DFT results

Substitutional strontium on the rubidium site in Rb2Pd3Se4 (Fddd) (in the growth that favours it most) was studied in r2SCAN+rVV10 with HSE06 band edges (remark: further charges may be stable), where its formation energy E_f of the defect with charge +1 for a Fermi level at the top of the valence band equals 0.44 eV.

Substitutional antimony on the tin site in Mg2SnGeN4 (Pmn21) (in equilibrium with the phases into which the crystal would decompose) was studied in r2SCAN with HSE06 band edges (remark: further charges may be stable), where its formation energy E_f of the defect with charge +1 for a Fermi level at the top of the valence band equals -1.08 eV and its formation energy E_f of the defect with charge -1 for a Fermi level at the top of the valence band equals 4.84 eV.

Hydrogen at an interstitial site in Ca3B2N4 (Pnnm) (in the growth that favours it most) was studied in r2SCAN with HSE06 band edges, where its formation energy E_f of the defect with charge +1 for a Fermi level at the top of the valence band equals -0.97 eV and its formation energy E_f of the defect with charge -1 for a Fermi level at the top of the valence band equals 3.91 eV.

Substitutional chromium on the tin site in stannite-type Cu2CdSnTe4 (in the growth that favours it most) was studied in r2SCAN+rVV10 with HSE06 band edges, where its formation energy E_f of the defect with charge 0 for a Fermi level at the top of the valence band equals 1.00 eV, its formation energy E_f of the defect with charge -1 for a Fermi level at the top of the valence band equals 1.55 eV and its formation energy E_f of the defect with charge -2 for a Fermi level at the top of the valence band equals 2.58 eV.

Within r2SCAN with HSE06 band edges, O on P's site in BeP2 (C2/c) (site 8f at 0.17 0.06 0.92, in the growth that favours it most) (remark: further charges may be stable) is found to have a formation energy E_f of the defect with charge +1 for a Fermi level at the top of the valence band of 4.17 eV and a formation energy E_f of the defect with charge -1 for a Fermi level at the top of the valence band of 4.41 eV.

Within r2SCAN with HSE06 band edges, Al on Si's site in chalcopyrite BeSiAs2 (I-42d) (in the growth that favours it most) is found to have a formation energy E_f of the defect with charge 0 for a Fermi level at the top of the valence band of 0.74 eV and a formation energy E_f of the defect with charge -1 for a Fermi level at the top of the valence band of 0.80 eV.

Within r2SCAN with HSE06 band edges, substitutional germanium on the zirconium site in ferroelectric orthorhombic ZrO2 (in the growth that favours it most) is found to have a formation energy E_f of the defect with charge +2 for a Fermi level at the top of the valence band of -0.25 eV, a formation energy E_f of the defect with charge +1 for a Fermi level at the top of the valence band of 0.63 eV, a formation energy E_f of the defect with charge 0 for a Fermi level at the top of the valence band of 1.52 eV, a formation energy E_f of the defect with charge -1 for a Fermi level at the top of the valence band of 5.58 eV and a formation energy E_f of the defect with charge -2 for a Fermi level at the top of the valence band of 9.13 eV.

A beryllium antisite on the tin site in Ag2BeSnS4 (I-4) (in the growth that favours it most) was studied in r2SCAN with HSE06 band edges (remark: further charges may be stable), where its formation energy E_f of the defect with charge -2 for a Fermi level at the top of the valence band equals 3.58 eV.

Substitutional chlorine on the oxygen site in Sr(NO3)2 (Pa-3) (in equilibrium with the phases into which the crystal would decompose) was studied in r2SCAN with HSE06 band edges, where its formation energy E_f of the defect with charge +1 for a Fermi level at the top of the valence band equals 1.11 eV, its formation energy E_f of the defect with charge 0 for a Fermi level at the top of the valence band equals 3.35 eV and its formation energy E_f of the defect with charge -1 for a Fermi level at the top of the valence band equals 6.36 eV.

Within r2SCAN with HSE06 band edges, substitutional europium on the zinc site in Mg2ZnP2 (P3m1) (in the growth that favours it most) is found to have a formation energy E_f of the defect with charge +2 for a Fermi level at the top of the valence band of 2.43 eV, a formation energy E_f of the defect with charge +1 for a Fermi level at the top of the valence band of 1.73 eV, a formation energy E_f of the defect with charge 0 for a Fermi level at the top of the valence band of 2.24 eV and a formation energy E_f of the defect with charge -1 for a Fermi level at the top of the valence band of 3.89 eV.

Hydrogen at an interstitial site in Cd3BeS4 (I-42m) (in the growth that favours it most) was studied in r2SCAN with HSE06 band edges, where its formation energy E_f of the defect with charge +1 for a Fermi level at the top of the valence band equals 0.10 eV and its formation energy E_f of the defect with charge -1 for a Fermi level at the top of the valence band equals 4.32 eV.

Interstitial H in Mg2SeS (R-3m) (in the growth that favours it most) was studied in r2SCAN with HSE06 band edges (remark: further charges may be stable), where its formation energy E_f of the defect with charge +1 for a Fermi level at the top of the valence band equals 0.62 eV and its formation energy E_f of the defect with charge -1 for a Fermi level at the top of the valence band equals 4.91 eV.

Substitutional potassium on the barium site in beta-BaZrF6 (in the growth that favours it most) was studied in r2SCAN with HSE06 band edges (remark: further charges may be stable), where its formation energy E_f of the defect with charge +1 for a Fermi level at the top of the valence band equals 1.37 eV, its formation energy E_f of the defect with charge 0 for a Fermi level at the top of the valence band equals 0.67 eV and its formation energy E_f of the defect with charge -1 for a Fermi level at the top of the valence band equals 3.19 eV.

Substitutional erbium on the silver site in Ag2SiO3 (P212121) (site 4a at 0.1 0.13 0.62, in equilibrium with the phases into which the crystal would decompose) was studied in r2SCAN with HSE06 band edges (remark: further charges may be stable), where its formation energy E_f of the defect with charge +2 for a Fermi level at the top of the valence band equals 0.29 eV.

A lithium antisite on the beryllium site in LiBeP (P4/nmm) (in the growth that favours it most) was studied in r2SCAN with HSE06 band edges, where its formation energy E_f of the defect with charge 0 for a Fermi level at the top of the valence band equals 0.86 eV and its formation energy E_f of the defect with charge -1 for a Fermi level at the top of the valence band equals 0.88 eV.

Within r2SCAN+rVV10 with HSE06 band edges, a selenium antisite on the bismuth site in orthorhombic Bi2Se3 (site 4c at 0.01 0.25 0.17, in the growth that favours it most) is found to have a formation energy E_f of the defect with charge +1 for a Fermi level at the top of the valence band of 0.12 eV, a formation energy E_f of the defect with charge 0 for a Fermi level at the top of the valence band of 1.03 eV and a formation energy E_f of the defect with charge -1 for a Fermi level at the top of the valence band of 1.41 eV.